Calculations on the reaction CH2CHC* → CHCHC* + H* on Ni/Si-terminated NiSi(010) (axes b < a < c) with RPBE//rev-vdW-DF2 yield an activation barrier from the adsorbed reactant of 1.43 eV.
Calculations on the reaction cyclo[CH2CH2CH2CH2CH2CH2CH2CH]* → cyclo[CH2CH2CH2CH2CH2CH2CHCH]* + H* on Rh(211) with RPBE//rev-vdW-DF2 yield an activation barrier from the adsorbed reactant of 0.14 eV.